{"compound": "amorphous In-Ga-Zn oxide (In:Ga:Zn = 2:1:2)", "system": "Ga atom (neighbours O at 1.84, 1.85 and 1.89 Å; nearest metal Zn at 3.12 Å; 1.8 Å from the defect) with the most spin in its sphere at an O vacancy (charge +1; the missing O was bonded to 2 In, 1 Ga and 1 Zn; nearest metals Ga at 1.8 Å, Zn at 1.9 Å, In at 2.7 Å, In at 2.8 Å and Zn at 3.3 Å)", "method": "r²SCAN", "remark": "not checked against measurements; a learned potential made the glass; this method's Ga and In couplings were 30 to 70% too small in two measured radicals; the isotropic part lacks core polarization; this form is never the stable one in HSE06", "a_iso for ⁶⁹Ga [MHz]": 921, "principal value of A(⁶⁹Ga) with the smallest magnitude [MHz]": 874, "intermediate-magnitude ⁶⁹Ga A-tensor principal component [MHz]": 874, "⁶⁹Ga hyperfine principal value (largest in magnitude) [MHz]": 1013}
{"compound": "amorphous indium-zinc oxide (1:5 In:Zn)", "system": "O atom (of those within 4 Å) whose 1s level changes most at an O vacancy holding one H (charge +1)", "method": "LAK ΔSCF on r2SCAN geometries", "remark": "not checked against measurements; a learned potential made the glass; some sites include a lasting rearrangement of the glass", "1-standard-deviation spread of the O 1s XPS chemical shift over 6 sites [eV]": 0.49}
{"compound": "Si₄O₅N₂/Si(001) interface", "system": "O atom (bonded to 1 B at 1.37 Å and 1 Si at 1.68 Å with an angle of 150°; bonded to the added B; 0.7 Å into the amorphous Si4O5N2 from the interface) at a Si dangling bond (backed by two N and one O) with B in place of the Si (charge 0; 1.6 Å into the amorphous Si4O5N2 from the interface) in a stack", "method": "r2SCAN ΔSCF on HSE06 geometries", "remark": "atoms' shifts narrowly missed their lab check; one small model of the interface", "ΔE_B(O 1s) referenced to the average line position inside the a-Si₄O₅N₂ layer without the defect [eV]": -0.57}
{"compound": "rock-salt MgO with 4 Be for Mg in 16 formula units", "system": "one quasi-random cell, (111) film clamped to the lattice of VN, space group P1, pseudocubic axes a ≤ b ≤ c", "method": "r2SCAN+rVV10", "remark": "not checked against measurements; for one orientation of the dopants", "lattice parameter along the a axis [angstrom]": 4.093, "cell length b [angstrom]": 4.118, "lattice constant c [angstrom]": 4.193, "formula-unit volume [Å^3]": 17.66, "max. cell-angle deviation from 90° [°]": 2.0}
{"compound": "isolated slab with 2 metal-atom layers built from bulk P21/c HfO₂ in the (1̄11) orientation", "system": "pristine surface", "method": "PBEsol on r2SCAN+rVV10 geometries", "remark": "not checked against measurements", "E_surf (mean of both faces) [J/m^2]": 1.15, "energy measured from that of the bulk P21/c monoclinic structure [meV per cation]": 780.1, "abs(E_vac(top face) − E_vac(bottom face)) [eV]": 0.00}
{"compound": "individual hydrogen atom on otherwise adsorbate-free silicon (100) with rows of buckled dimers forming a p(2×2) structure", "method": "PBEsol", "remark": "the same calculation in r2SCAN+rVV10 missed its lab check on barriers; the search for paths was incomplete", "hopping diffusion barrier E_hop along the lowest-barrier direction [eV]": 1.573, "adatom migration barrier for hopping in the second most favorable direction [eV]": 1.791}
{"compound": "cubic BAs", "space_group": "F-43m", "system": "Ru on B's site", "method": "HSE06", "remark": "less sure for a partly filled d or f shell", "(1+/0) thermodynamic transition level above the valence band edge [eV]": 0.92, "(1+/0) thermodynamic transition level below the conduction band edge [eV]": 0.91, "(0/1-) thermodynamic transition level above the valence band edge [eV]": 1.47, "(0/1-) thermodynamic transition level below the conduction band edge [eV]": 0.36}
{"compound": "lutetium monosilicide (LuSi)", "space_group": "Cmcm, #63", "system": "vacancy-mediated Lu self-diffusion jump, migration path of 3.43 Å, initial-to-final site vector (0, -0.28, -0.5) in crystal coordinates", "method": "RPBE + a wind-force scattering model", "remark": "the same calculation in r2SCAN missed its lab check; its sign is often wrong in transition metals", "electron-wind parameter K = ρZ_wind for I ∥ jump vector, counted negative when the wind drives the atom along the electron flow [uOhm cm]": -119}
{"compound": "AlHI adsorbed on Al/Rh-terminated RhAl(110)", "method": "rev-vdW-DF2", "remark": "a bond is so stretched that an adsorbate may be little more than its pieces", "shortest Al–Rh bond length between adsorbate and surface [angstrom]": 2.39, "shortest adsorbate-surface Al-Al bond length [angstrom]": 2.92, "shortest H–Rh bond length between adsorbate and surface [angstrom]": 1.65, "Al–I bond distance in the adsorbate [angstrom]": 2.48}
{"compound": "Ru(0001)-(2×2) with 0.25 ML of O in hcp sites", "system": "C atom (in CH3; bonded to 3 H, and to 3 Ru of the surface) of reacted AlHMe2 (split into CH4Al (on O and Ru) and CH3 (on Ru)), surface concentration Γ = 0.99 nm⁻²", "method": "RPBE ΔSCF on r2SCAN+rVV10 geometries", "remark": "its lab check passed, but had no case like this; other products may be lower", "C 1s core-level binding energy relative to E_F (calibrated against one experimental peak) [eV]": 283.97}
{"compound": "a-HfAl₂O₅", "system": "reaction Al-O + NH3 → Al-NH2 + H-O of one molecule with one Al-O bond, averaged over 3 representative bonds", "method": "r2SCAN+rVV10", "remark": "barely checked against measurements; a learned potential made the glass; probably about 0.2 eV too low, to judge by coupled cluster on molecules; the search is unsure in glasses with a metal; at some sites the attacked bond doesn't fully break; at some sites a higher saddle may lie on the way", "transition-state energy relative to the gas-phase molecule and pristine glass [eV]": 2.68}
{"compound": "reaction Al(CH3CH(CH3)O)(C2H5)* → Al(CH3CH(CH3)O)* + C2H5* on Al-terminated γ-TiAl(110)", "method": "r2SCAN+rVV10//rev-vdW-DF2", "remark": "this method puts whole depositions too far uphill; the slab's lower magnetic state isn't used", "ΔE of reaction with adsorbates at infinite separation [eV]": 0.93}